Simulation summary

ZrCp(NMe2)3 adsorbed on fluorinated monoclinic HfO2(-111), with 18.3 F per nm² (coverage 0.76 per nm², intact) was studied in HSE06-D3//r2SCAN+rVV10 (remark: not checked against measurements; partly dissociated, with a bond stretched by over 18%; the surface is metastable, as it has a lower form; a bond of the surface opens), where its adsorption energy (negative if bound) equals -2.08 eV.
Within ωB97M-V//r2SCAN+rVV10, NH2 adsorbed on fluorinated anatase TiO2(101), with 5.2 terminal F and 5.2 bridging F per nm² (coverage 0.86 per nm², intact) (remark: not checked against measurements) is found to have an adsorption energy (negative if bound) of -0.46 eV.